Q: What does r²SCAN with HSE06 band edges give for Sb(Pb) in dicalcium plumbide in Pnma, #62 (remark: further charges may be stable)?
A: The (+/0) level relative to the valence band maximum is 0.35 eV and the (+/0) level's depth below the conduction band minimum is 0.01 eV.

Q: What does r²SCAN+rVV10 give for a (010) slab of CuSb₆O₈(SO₄)₂ in P1̄, #2 (top layer 2 O, then Sb)?
A: The calculated forbidden gap width at the crystal surface is 1.36 eV.

Task: estimate the r²SCAN+rVV10 result for diselenium pentoxide in P2₁/c, #14.
Answer: nearest-neighbour bond length d(Se–O) 1.59 Å

Q: What does r²SCAN+rVV10 with HSE06 band edges give for Nb(W) in W₂MoSe₆ in P6̄m2, #187?
A: The unpaired-electron count n_unp at a net charge of 0 is 1 and the unpaired-electron count n_unp at a net charge of -1 is 0.00.